Calculated properties

PBEsol on r²SCAN geometries run on RuTi (Pm-3m), dissolved Cd, rich limits set by the pure elements or spontaneous vacancies, ignoring other compounds (remark: the same calculation in r2SCAN missed its lab check; may not be converged with the cell's size; this route is in doubt) finished: equilibrium activation energy Q for diffusion via Ti vacancies in the Ru-rich limit, measured from its lowest-energy site = 5.08 eV, equilibrium activation energy for diffusion by the Ti vacancy mechanism, relative to its most stable site (Ti-rich limit) = 7.60 eV
RPBE on r²SCAN geometries run on orthorhombic TiSi (#62), Os impurity, chemical potentials bounded by the elemental phases or spontaneous vacancy formation, competing compounds not considered (remark: the same calculation in r2SCAN missed its lab check) finished: equilibrium activation energy for diffusion by the Ti vacancy mechanism, relative to its most stable site (Ti-rich limit) = 7.57 eV, equilibrium activation energy Q for diffusion via Ti vacancies in the Si-rich limit, measured from its lowest-energy site = 4.21 eV
RPBE on r²SCAN geometries run on hexagonal TiB₂ (#191), Fe impurity, chemical potentials bounded by the elemental phases or spontaneous vacancy formation, competing compounds not considered (remark: the same calculation in r2SCAN missed its lab check; may not be converged with the cell's size; this route is in doubt) finished: equilibrium activation energy for diffusion by the Ti vacancy mechanism, relative to its most stable site (Ti-rich limit) = 10.08 eV, equilibrium activation energy Q for diffusion via Ti vacancies in the B-rich limit, measured from its lowest-energy site = 6.70 eV
RPBE on r²SCAN geometries run on orthorhombic TiSi₂ (#63), Ir impurity, chemical potentials bounded by the elemental phases or spontaneous vacancy formation, competing compounds not considered (remark: the same calculation in r2SCAN missed its lab check) finished: equilibrium activation energy for diffusion by the Ti vacancy mechanism, relative to its most stable site (Ti-rich limit) = 9.30 eV, equilibrium activation energy Q for diffusion via Si vacancies in the Ti-rich limit, measured from its lowest-energy site = 1.38 eV, equilibrium activation energy Q for diffusion via Ti vacancies in the Si-rich limit, measured from its lowest-energy site = 5.86 eV, equilibrium activation energy for diffusion by the Si vacancy mechanism, relative to its most stable site (Si-rich limit) = 2.07 eV
RPBE on r²SCAN geometries run on hexagonal Ti₅Si₃ (#193), Zr impurity, chemical potentials bounded by the elemental phases or spontaneous vacancy formation, competing compounds not considered (remark: the same calculation in r2SCAN missed its lab check; this route is in doubt) finished: equilibrium activation energy for diffusion by the Ti vacancy mechanism, relative to its most stable site (Ti-rich limit) = 5.40 eV, equilibrium activation energy Q for diffusion via Ti vacancies in the Si-rich limit, measured from its lowest-energy site = 4.20 eV
optB86b-vdW on r²SCAN geometries run on cubic TiC (#225), Ir impurity, chemical potentials bounded by the elemental phases or spontaneous vacancy formation, competing compounds not considered (remark: the same calculation in r2SCAN missed its lab check) finished: equilibrium activation energy for diffusion by the Ti vacancy mechanism, relative to its most stable site (Ti-rich limit) = 10.90 eV, equilibrium activation energy Q for diffusion via C vacancies in the Ti-rich limit, measured from its lowest-energy site = 4.32 eV, equilibrium activation energy Q for diffusion via Ti vacancies in the C-rich limit, measured from its lowest-energy site = 10.04 eV, equilibrium activation energy for diffusion by the C vacancy mechanism, relative to its most stable site (C-rich limit) = 6.90 eV
optB86b-vdW on r²SCAN geometries run on tetragonal Ti₂N (#136), Zn impurity, chemical potentials bounded by the elemental phases or spontaneous vacancy formation, competing compounds not considered (remark: the same calculation in r2SCAN missed its lab check) finished: equilibrium activation energy for diffusion by the Ti vacancy mechanism, relative to its most stable site (Ti-rich limit) = 5.80 eV, equilibrium activation energy Q for diffusion via Ti vacancies in the N-rich limit, measured from its lowest-energy site = 3.60 eV